rev-vdW-DF2 run on Pt3S2Se4, sheet finished: ionisation energy = 5.8 eV
PBEsol run on Mo₂WS₆, V(W)⁰ in a sheet, 36-atom supercell finished: distance between the outermost atomic planes = 3.142 angstrom, average outward relaxation of the first-neighbor shell around the defect = 0.037 angstrom, maximum change in position of a host atom = 0.048 angstrom
PBEsol run on NiO (R3̄m, rhombohedral), V(Ni)⁰, 28-atom supercell finished: total spin magnetic moment of the cell = 0.001 μ_B, highest spin magnetic moment among all atomic sites = 1.265 μ_B
LDA run on AlIn₄As₄Sb (Cm, monoclinic), Sbᵢ⁰, 30-atom supercell, elemental reference states (remark: doubtful: it includes the strain energy of another functional's geometry) finished: ΔE_f = 2.8 eV
PBE run on HfMoO5 (Pmn21) finished: calculated E_g (direct) = 0.822 eV
PBEsol run on ilmenite TiCoO₃ finished: unit-cell edge length a = 4.988 angstrom, unit cell dimension c = 13.81 angstrom, ρ_calc = 5.182 g/cm^3, mean distance to the closest neighbouring atom = 1.904 angstrom, shortest interatomic distance = 1.875 angstrom [observed: a = 5.044, c = 13.961 Å (ilmenite), density 5 g/cm³]
PBE run on Hf₃O (R3̄c, rhombohedral), Se(O), 1 of 8 replaced (remark: doubtful) finished: substitutional energy = 5.1 eV
PBEsol run on (110) C11b WSi₂ surface, 6.8 Å thick finished: surface formation energy = 2.5 J/m²
HSE06 run on TiZr₂HfO₈ (P4̄2m, tetragonal), La(Zr), 1 of 4 replaced finished: calculated largest E_g near the Fermi energy = 4.206 eV, calculated energy separation between the highest filled and lowest empty states = 0.190 eV, total spin magnetic moment of the cell = 1 μ_B, highest spin magnetic moment among all atomic sites = 0.288 μ_B
PBE0@PBE run on GaInSe₂ (R3m, rhombohedral), -1.6% biaxial strain in the (0001) plane, indexed on the ordered cell finished: calculated largest E_g near the Fermi energy = 2.023 eV, calculated energy separation between the highest filled and lowest empty states = 2.023 eV
PET-OMat-S+D3(BJ) (machine-learned potential) run on Hf2Sn2S3Se5 (Cm) (remark: without LO-TO splitting) finished: highest optical phonon frequency at Γ = 310 1/cm
PBE+D3(BJ) run on Sn₂SSe₃ (Cm, monoclinic), nanosheet, 2L finished: cleaving energy = 0.4 J/m²
EAM (force field) run on (100) MoWTa surface (Fmm2, orthorhombic), 7.9 Å thick finished: surface formation energy = 2.6 J/m²
PBEsol run on (112̄0) NbTaNa₂O₆ surface (R3̄, rhombohedral), 11.0 Å thick finished: calculated E_g (direct) = 2.856 eV
PBEsol run on GeSi4C4Sn (P3m1), N substituting for C (site 1 of 4), 1 in 12 (remark: doubtful: it includes the strain energy of another functional's geometry) finished: substitutional energy = -0.4 eV
optB88-vdW run on BiSb (R3m), neutral Bi vacancy, 32-atom cell, Bi-rich (remark: doubtful: it includes the strain energy of another functional's geometry) finished: ΔE_f = 1.2 eV
PBE run on Ti₄Zr₃N₇ (Immm, orthorhombic), Sn(Ti) (site 2 of 2), doped with 25% tin finished: density of states within about 0.4 eV of the Fermi energy = 0.380 states/eV per atom
PBE run on Al₈AgCuNi₆ (Cmmm, orthorhombic) (remark: doubtful: it includes the strain energy of another functional's geometry) finished: formation energy referenced to the Cmmm phases of Ni₃AgAl₄ and Ni₃CuAl₄ = 7.003 meV atom⁻¹
LDA (VWN) run on (110) AlZnSc₂ surface (Fm3̄m, cubic), 9.4 Å thick finished: calculated energy gap = 0.0 eV
r²SCAN run on ZrC (P6₃mc, hexagonal) finished: unit-cell edge length a = 3.644 angstrom, unit cell dimension c = 17.12 angstrom
PBEsol run on (100) WNbVTaO₈ surface (Imm2, orthorhombic), 10.0 Å thick finished: surface formation energy = 1.2 J/m²
WC run on half-Heusler ZnLiAs (F4̄3m, cubic) finished: calculated energy gap = 0.4 eV [observed: band gap 1.51 eV]
LDA run on Si3GeSn2 (P3m1) finished: density of states within about 0.4 eV of the Fermi energy = 0.073 states/eV per atom
r²SCAN run on hcp Mg, Nᵢ⁰, 36-atom supercell finished: density of states within about 0.4 eV of the Fermi energy = 0.355 states/eV per atom